Computed values

| Compound | Space group | Case | Method | Calculated HOMO-LUMO gap [eV] |
|---|---|---|---|---|
| NbTe₄ (niobium tetratelluride) | C2/c, no. 15 | Nb-site Bi, 1 in 6 | r2SCAN | 0.000 |
| HgZn₅S₄Se₂ | P3m1, no. 156 | S-site As (site 1 of 4), 1 in 16 | HSE06 | 0.000 |
| Ir₃In₇ | Im3̄m, no. 229 | neutral Ir-site vacancy, 40-atom cell | r2SCAN | 0.000 |
| In₂Ga₅Sb₇ | P1, no. 1 | In-site Mg, 1 in 4 | HSE06 | 0.000 |